[rev-vdW-DF2//r2SCAN+rVV10] bare TiN(100) surface, reaction Ru(cymene)(chd) → Ru(chd)* + cymene* (Ru(cymene)(chd) = (1,3-cyclohexadiene)(p-cymene)ruthenium) at a full inhibitor layer of acetylacetone (enol) (bound by Hacac → C5H7O2* + ½ H2; 3.4 per nm²), less one molecule per cell,, 1.78 nm² cell (remark: not checked against measurements; from a constrained structure, not a true saddle; its electronic state is in doubt): activation barrier from the adsorbed state = 5.42 eV
[rev-vdW-DF2//r2SCAN+rVV10] hydroxylated SiO2(101) in the α-cristobalite phase with 4.9 single (Q³) silanol sites per nm², reaction O-H* + Hf(MeCp)2Me(OMe) → O-Hf(MeCp)2(OMe)* + CH4 (Hf(MeCp)2Me(OMe) = methoxo(methyl)bis(methylcyclopentadienyl)hafnium), 1.63 nm² cell (remark: r2SCAN+rVV10 missed its lab check on barriers): activation barrier from the adsorbed state = 0.91 eV, saddle-point energy relative to the isolated reactants = -0.09 eV
[rev-vdW-DF2//r2SCAN+rVV10] amorphous MoO3 with an OH density of 4.1 nm⁻², as a model of native Mo oxide, reaction RuCp2 → Ru(C5H5)* + C5H5* (RuCp2 = bis(cyclopentadienyl)ruthenium), 1.46 nm² cell (remark: r2SCAN+rVV10 missed its lab check on barriers; a higher saddle may lie on the way; a lower path may exist; a structure isn't fully relaxed; an electron probably moves on adsorption; one patch of a glass that a learned potential made; the adsorbed molecule is an ion; the path was followed in a higher electronic state; the saddle covers only part of the step): activation barrier from the adsorbed state = 2.79 eV
[optB88-vdW//r2SCAN+rVV10] clean (0001) facet of Ru, reaction C6H9* + H2O → BuCCH + OH* at a full inhibitor layer of 1-hexyne (bound by BuCCH → C6H9* + ½ H2; 6.3 per nm²), 1.57 nm² cell (remark: r2SCAN+rVV10 missed its lab check on layers' densities and losses; a higher saddle may lie on the way; a lower path may exist): activation barrier from the adsorbed state = 1.50 eV, saddle-point energy relative to the isolated reactants = 1.33 eV
[rev-vdW-DF2//r2SCAN+rVV10] a-HfO2 with a surface OH coverage of 6.7 per nm², reaction O-H* + Y(MeCp)3 → O-Y(MeCp)2* + MeCpH (Y(MeCp)3 = tris(methylcyclopentadienyl)yttrium), 1.19 nm² cell (remark: r2SCAN+rVV10 missed its lab check on barriers; a lower path may exist; crowded by its periodic images; one patch of a glass that a learned potential made): activation barrier from the adsorbed state = 0.51 eV
[HSE06-D3(BJ)//r2SCAN+rVV10] Si0.5Ge0.5(100) with Si-OH and Ge-H on every dimer, zigzagging between the two sides of the row, reaction Ge-H* + MoOCl4 → Ge-(MoOCl4·H)*, 1.22 nm² cell (remark: r2SCAN+rVV10 missed its lab check on barriers; an electron probably moves on adsorption; one random arrangement of the alloy): activation barrier from the adsorbed state = 1.41 eV
[rev-vdW-DF2//r2SCAN+rVV10] amorphous Al2O3 with 7.2 OH per nm², carrying the product of O-H* + MoO2Br2 → O-MoO2Br* + HBr, reaction MoO2Br* + H2 → MoHO2* + HBr, 1.11 nm² cell (remark: not checked against measurements; one patch of a glass that a learned potential made; the slab has a lower form): activation barrier from the adsorbed state = 1.66 eV, saddle-point energy relative to the isolated reactants = 1.56 eV, reaction energy with the products still adsorbed, referenced to the separated reactants = 1.11 eV, E(separated products) − E(separated reactants) = 1.41 eV, energy cost of desorbing the volatile by-product = 0.30 eV
[r2SCAN+rVV10] clean (110) facet of Cu, reaction Ru(tmm)(CO)3 → Ru(tmm)(CO)2* + CO* (Ru(tmm)(CO)3 = tricarbonyl(trimethylenemethane)ruthenium), 1.08 nm² cell (remark: this method missed its lab check on barriers; a higher saddle may lie on the way; the adsorbed molecule has a nearly broken bond): activation barrier from the adsorbed state = 0.85 eV
[r2SCAN+rVV10] hexagonal-phase La2O3(0001) hydroxylated to 10.0 OH groups/nm², reaction C6H6N* + H* → aniline at a full inhibitor layer of aniline (bound by aniline + OH* → C6H6N* + H2O; 3.3 per nm²), 1.20 nm² cell (remark: this method missed its lab check on layers' densities and losses; the slab has a lower form; the surface has many forms, and lower ones may exist): activation barrier = 0.76 eV, heat of reaction at the DFT energy level (ΔE), to adsorbed products = 0.45 eV
[optB88-vdW//r2SCAN+rVV10] Si(100)-(2×1), with one H on each dimer atom, reaction MoOCl4 → MoOCl3* + Cl* (opening one of the surface's Si-Si bonds), 1.18 nm² cell (remark: r2SCAN+rVV10 missed its lab check on barriers; a higher saddle may lie on the way; a spin crossing wasn't calculated; an electron probably moves on adsorption; an unconfirmed saddle; its electronic state is in doubt; the path was followed in a higher electronic state): activation barrier from the adsorbed state = 1.14 eV
[optB88-vdW//r2SCAN+rVV10] amorphous WO3 with 4.1 OH per nm² (a model of tungsten's native oxide), carrying the product of O-H* + Mo(cht)(CO)3 → O-Mo(CO)3(cht·H)*, reaction Mo(CO)3(cht·H)* + H2 → Mo(CO)2(cht·H)(H2)* + CO, 1.46 nm² cell (remark: not checked against measurements; one patch of a glass that a learned potential made; the precursor's own reaction is doubtful): activation barrier from the adsorbed state = 1.44 eV, saddle-point energy relative to the isolated reactants = 1.30 eV, E(separated products) − E(separated reactants) = 0.94 eV